Simulation summary

We ran Stillinger-Weber (force field) on Cd4ZnSe2S3 (P1) and found that its transverse sound velocity vt of the polycrystalline aggregate is 2.670 km/s and its Debye temperature derived from elastic moduli is 302.4 K. We ran HSE06 on a neutral vacancy on the O sublattice (site 1 of 3) in namansilite (NaMnSi2O6) (supercell of 40 atoms) and found that its calculated largest energy gap near the Fermi level is 2.096 eV, its calculated highest occupied to lowest unoccupied eigenvalue gap is 2.096 eV, its total spin moment per cell is 16 μB and its largest single-site spin moment (m_max) is 4.137 μB. When ordered CdS0.6Se0.4 (C2) is calculated with GW (G0W0 from r²SCAN), the calculated largest energy gap near the Fermi level is 1.525 eV and the calculated highest occupied to lowest unoccupied eigenvalue gap is 1.525 eV. When Au3Al3SeS5 (Cm) is calculated with HSE06, the B0 is 82 GPa. We ran HSE06 on the (10-10) surface plane of ScGaAl2O6 (P-3m1) (film 10.9 angstroms in thickness) and found that its ionisation energy is 7.1 eV. We ran LDA on a neutral Ni-on-Ge antisite in InNiGe (F-43m) (supercell of 24 atoms) and found that its density of states N(E) averaged over approximately EF ± 0.4 eV is 0.511 states/eV per atom. We ran r²SCAN+D3(BJ) on a 2D form of NbWSSe3 (Pmn2_1) (1-layer-thick film) (remark: doubtful) and found that its work function is 5.6 eV. When MnCr3Ga2 (Amm2) is calculated with MACE-MPA-0 (machine-learned potential), the cell volume per atom is 13 Å3/atom.